Q: What does PBE give for S substituting for Se in PdSe2 in Pa-3 (1 in 16)?
A: The density of states N(E) averaged over approximately EF ± 0.4 eV is 0.575 states/eV per atom.

Q: What does r2SCAN give for SrLaSn8 in #38?
A: The density of states N(E) averaged over approximately EF ± 0.4 eV is 0.461 states/eV per atom.